First-principles data

With HSE06 on r2SCAN geometries, we obtain for a Ga atom (bonded to 5 O at 1.90 to 2.18 Å) (the higher in coupling of 2 such) in amorphous In-Ga-O with In:Ga = 1:2 (defect-free, quenched sample 4) (remark: such values missed their lab check; a learned potential made the glass) a ⁷¹Ga NMR quadrupolar coupling parameter C_Q of -11.2 MHz.
With r2SCAN, we obtain for a Ga atom (bonded to 4 O; 3.32 Å from the defect) at an O vacancy with one H 2.1 Å away (charge -1; as H on metal; the missing O was bonded to 1 Ga and 2 Zn; the metals nearest to the vacant site are Ga at 1.5 Å, Zn at 1.6 Å, Zn at 1.9 Å, Ga at 3.3 Å and Zn at 3.4 Å) in a-InGaZnO (In:Ga:Zn = 1:1:4) (remark: such values missed their lab check; a learned potential made the glass; it may ionize in a larger cell; metals trap two of the electrons, and in HSE06 such forms are almost never as stable as charge +1) a ⁷¹Ga NMR quadrupolar coupling parameter C_Q of -9.5 MHz and an electric field gradient asymmetry parameter of 0.60.
With LAK on r2SCAN geometries, we obtain for a Ga atom (bonded to 5 O; 2.32 Å from the defect) at an O vacancy holding one H (charge +1; as H on metal; the missing O was bonded to 4 Ga; nearest metals Ga at 1.9 Å, Ga at 2.2 Å, Ga at 2.3 Å, Ga at 2.5 Å and Ga at 3.3 Å) in amorphous In-Ga-O with In:Ga = 1:5 (remark: such values missed their lab check; a learned potential made the glass) a ⁷¹Ga NMR quadrupolar coupling parameter C_Q of -16.4 MHz.
Calculations on a Ga atom (bonded to 4 O at 1.82 to 1.94 Å) (the lower in coupling of 2 such) in amorphous In-Ga-O with In:Ga = 2:1 (defect-free, quenched sample 5) with r2SCAN (remark: such values missed their lab check; a learned potential made the glass) yield a ⁷¹Ga NMR quadrupolar coupling parameter C_Q of 14.0 MHz and an electric field gradient asymmetry parameter of 0.38.
Calculations on a Ga atom (with a share of the trapped electrons; neighbours O at 1.88, 1.97, 1.97 and 2.19 Å; nearest metal Ga at 2.41 Å; 3.28 Å from the defect) at interstitial H (charge -1; as a hydroxyl; nearest metals Ga at 2.4 Å, Ga at 2.5 Å, Ga at 2.7 Å, Ga at 3.3 Å and Ga at 3.3 Å) in amorphous-phase Ga2O3 with HSE06 on r2SCAN geometries (remark: such values missed their lab check; a learned potential made the glass; metals trap two of the electrons; includes a lasting rearrangement of the glass) yield a ⁷¹Ga NMR quadrupolar coupling parameter C_Q of -28.6 MHz and an electric field gradient asymmetry parameter of 0.37.
With r2SCAN, we obtain for a Ga atom (with a share of the trapped electrons; neighbours O at 1.88, 2.00, 2.08 and 2.13 Å; nearest metal In at 2.86 Å; 1.88 Å from the defect) at an O vacancy holding one H (charge -1; as H on metal; the missing O was bonded to 2 In and 1 Ga; nearest metals In at 1.9 Å, Ga at 1.9 Å, In at 2.4 Å, Zn at 2.6 Å and Zn at 3.3 Å) in a-InGaZnO (In:Ga:Zn = 2:1:3) (remark: such values missed their lab check; a learned potential made the glass; it may ionize in a larger cell; metals trap two of the electrons, and in HSE06 such forms are almost never as stable as charge +1; the sign means little, as η is near 1) a ⁷¹Ga NMR quadrupolar coupling parameter C_Q of -14.9 MHz and an electric field gradient asymmetry parameter of 0.76.
Calculations on a Ga atom (bonded to 5 O; to 4 O without the defect; 3.98 Å from the defect) at an O vacancy holding one H (charge -1; as H on metal; the missing O was bonded to 2 In, 1 Ga and 1 Zn; nearest metals Zn at 1.8 Å, Ga at 2.0 Å, In at 2.2 Å, In at 2.6 Å and In at 3.3 Å) in a-InGaZnO (In:Ga:Zn = 3:2:1) with LAK on r2SCAN geometries (remark: such values missed their lab check; a learned potential made the glass; it may ionize in a larger cell; metals trap two of the electrons, and in HSE06 such forms are almost never as stable as charge +1; includes a lasting rearrangement of the glass) yield a ⁷¹Ga NMR quadrupolar coupling parameter C_Q of 9.1 MHz.
Calculations on a Ga atom (bonded to 4 O; 3.07 Å from the defect) at an O vacancy holding two H (charge 0; as two H on metals; the missing O was bonded to 2 Ga and 1 Zn; nearest metals Ga at 1.8 Å, Zn at 2.0 Å, Zn at 3.0 Å, Zn at 3.1 Å and Ga at 3.2 Å) in amorphous Ga-Zn-O with Ga:Zn = 1:1 with LAK on r2SCAN geometries (remark: such values missed their lab check; a learned potential made the glass; includes a lasting rearrangement of the glass) yield a ⁷¹Ga NMR quadrupolar coupling parameter C_Q of 18.0 MHz.
Calculations on a Ga atom (bonded to 4 O; to 5 O without the defect; 2.10 Å from the defect) at an O vacancy (charge +2; the missing O was bonded to 2 In and 2 Ga; nearest metals Ga at 2.1 Å, In at 2.3 Å, Ga at 2.4 Å, In at 2.7 Å and Ga at 3.3 Å) in a-InGaZnO (In:Ga:Zn = 2:3:1) with HSE06 on r2SCAN geometries (remark: such values missed their lab check; a learned potential made the glass; the sign means little, as η is near 1) yield a ⁷¹Ga NMR quadrupolar coupling parameter C_Q of 18.0 MHz.
With HSE06 on r2SCAN geometries, we obtain for a Ga atom (bonded to 5 O; 2.11 Å from the defect) at an O vacancy holding one H (charge +1; as H on metal; the missing O was bonded to 3 Ga and 1 Zn; nearest metals Ga at 1.7 Å, Ga at 2.1 Å, Ga at 2.3 Å, Zn at 2.8 Å and Ga at 3.5 Å) in amorphous Ga-Zn oxide (Ga:Zn = 5:1) (remark: such values missed their lab check; a learned potential made the glass) a ⁷¹Ga NMR quadrupolar coupling parameter C_Q of 21.8 MHz.
Calculations on a Ga atom (bonded to 4 O; 3.78 Å from the defect) at interstitial H (charge +1; as a hydroxyl; nearest metals Ga at 2.3 Å, Zn at 2.4 Å, Zn at 2.4 Å, Ga at 2.7 Å and Zn at 2.7 Å) in a-InGaZnO (In:Ga:Zn = 1:3:2) with HSE06 on r2SCAN geometries (remark: such values missed their lab check; a learned potential made the glass) yield a ⁷¹Ga NMR quadrupolar coupling parameter C_Q of 13.7 MHz.
With HSE06 on r2SCAN geometries, we obtain for a Ga atom (bonded to 4 O; 3.03 Å from the defect) at an O vacancy holding two H (charge +2; as one H on metal and a hydroxyl; the missing O was bonded to 1 Ga and 3 Zn; nearest metals Zn at 1.7 Å, Zn at 2.0 Å, Zn at 2.9 Å, Ga at 3.0 Å and Zn at 3.1 Å) in amorphous Ga-Zn-O with Ga:Zn = 1:2 (remark: such values missed their lab check; a learned potential made the glass; includes a lasting rearrangement of the glass) a ⁷¹Ga NMR quadrupolar coupling parameter C_Q of 17.2 MHz.
With HSE06 on r2SCAN geometries, we obtain for a Ga atom (bonded to 4 O; 3.40 Å from the defect) at an O vacancy (charge 0; the missing O was bonded to 2 In and 2 Zn; nearest metals Zn at 1.8 Å, In at 1.9 Å, Zn at 2.1 Å, In at 2.4 Å and Ga at 3.4 Å) in a-InGaZnO (In:Ga:Zn = 4:2:3) (remark: such values missed their lab check; a learned potential made the glass) a ⁷¹Ga NMR quadrupolar coupling parameter C_Q of 15.8 MHz.
With HSE06 on r2SCAN geometries, we obtain for a Ga atom (bonded to 4 O; 3.41 Å from the defect) at an O vacancy with one H 2.4 Å away (charge -1; as H on metal; the missing O was bonded to 3 In and 1 Ga; the metals nearest to the vacant site are Ga at 1.4 Å, In at 1.9 Å, In at 2.1 Å, In at 2.5 Å and Ga at 3.4 Å) in amorphous-phase InGaZnO4 (remark: such values missed their lab check; a learned potential made the glass; it may ionize in a larger cell; metals trap two of the electrons, and in HSE06 such forms are almost never as stable as charge +1) a ⁷¹Ga NMR quadrupolar coupling parameter C_Q of 16.1 MHz.
With HSE06 on r2SCAN geometries, we obtain for a Ga atom (bonded to 4 O; 3.98 Å from the defect) at an O vacancy (charge 0; the missing O was bonded to 2 Ga and 1 Zn; nearest metals Ga at 1.5 Å, Ga at 1.6 Å, Zn at 2.2 Å, Zn at 3.6 Å and Zn at 3.6 Å) in a-InGaZnO (In:Ga:Zn = 1:4:1) (remark: such values missed their lab check; a learned potential made the glass) a ⁷¹Ga NMR quadrupolar coupling parameter C_Q of -27.4 MHz.
With r2SCAN, we obtain for a Ga atom (bonded to 4 O; 3.06 Å from the defect) at an O vacancy (charge 0; the missing O was bonded to 2 Ga and 1 Zn; nearest metals Ga at 1.6 Å, Ga at 1.9 Å, Zn at 2.6 Å, Ga at 3.0 Å and Ga at 3.1 Å) in a-InGaZnO (In:Ga:Zn = 1:2:1) (remark: such values missed their lab check; a learned potential made the glass) a ⁷¹Ga NMR quadrupolar coupling parameter C_Q of 8.8 MHz and an electric field gradient asymmetry parameter of 0.60.
With r2SCAN, we obtain for a Ga atom (bonded to 5 O; 3.91 Å from the defect) at an O vacancy holding one H (charge +1; as H on metal; the missing O was bonded to 3 In and 1 Zn; nearest metals In at 2.0 Å, Zn at 2.0 Å, In at 2.3 Å, In at 2.4 Å and Ga at 3.2 Å) in amorphous In-Ga-Zn oxide (In:Ga:Zn = 2:1:1) (remark: such values missed their lab check; a learned potential made the glass) a ⁷¹Ga NMR quadrupolar coupling parameter C_Q of 14.2 MHz and an electric field gradient asymmetry parameter of 0.49.
Calculations on a Ga atom (bonded to 4 O at 1.82 to 1.89 Å) in a-InGaZnO (In:Ga:Zn = 5:1:3) (defect-free, quenched sample 6) with HSE06 on r2SCAN geometries (remark: such values missed their lab check; a learned potential made the glass) yield a ⁷¹Ga NMR quadrupolar coupling parameter C_Q of 21.8 MHz.
With LAK on r2SCAN geometries, we obtain for a Ga atom (bonded to 4 O; to 5 O without the defect; 1.45 Å from the defect) at an O vacancy (charge 0; the missing O was bonded to 3 Ga; nearest metals Ga at 1.4 Å, Ga at 2.2 Å, Ga at 2.8 Å, Zn at 3.3 Å and Ga at 3.3 Å) in amorphous Ga-Zn oxide (Ga:Zn = 2:1) (remark: such values missed their lab check; a learned potential made the glass) a ⁷¹Ga NMR quadrupolar coupling parameter C_Q of 11.7 MHz.
With r2SCAN, we obtain for a Ga atom (bonded to 4 O; 3.95 Å from the defect) at interstitial H (charge -1; as a hydroxyl; nearest metals Zn at 2.4 Å, In at 2.6 Å, Ga at 2.6 Å, Ga at 2.6 Å and Zn at 2.7 Å) in a-InGaZnO (In:Ga:Zn = 1:3:6) (remark: such values missed their lab check; a learned potential made the glass; metals trap two of the electrons, and in HSE06 such forms are almost never as stable as charge +1) a ⁷¹Ga NMR quadrupolar coupling parameter C_Q of 16.1 MHz and an electric field gradient asymmetry parameter of 0.59.
With HSE06 on r2SCAN geometries, we obtain for a Ga atom (bonded to 5 O; to 4 O without the defect; 3.78 Å from the defect) at an O vacancy (charge 0; the missing O was bonded to 3 In and 1 Ga; nearest metals In at 1.5 Å, In at 2.4 Å, Ga at 2.5 Å, In at 2.6 Å and In at 2.8 Å) in amorphous In-Ga-O with In:Ga = 3:1 (remark: such values missed their lab check; a learned potential made the glass; it may ionize in a larger cell; includes a lasting rearrangement of the glass) a ⁷¹Ga NMR quadrupolar coupling parameter C_Q of 21.7 MHz.
With r2SCAN, we obtain for a Ga atom (bonded to 4 O; 2.29 Å from the defect) at interstitial H (charge -1; as a hydroxyl; nearest metals Ga at 2.3 Å, Zn at 2.5 Å, Ga at 2.5 Å, Ga at 2.8 Å and Zn at 3.0 Å) in a-InGaZnO (In:Ga:Zn = 1:1:2) (remark: such values missed their lab check; a learned potential made the glass; metals trap two of the electrons, and in HSE06 such forms are almost never as stable as charge +1; includes a lasting rearrangement of the glass) a ⁷¹Ga NMR quadrupolar coupling parameter C_Q of 11.9 MHz and an electric field gradient asymmetry parameter of 0.82.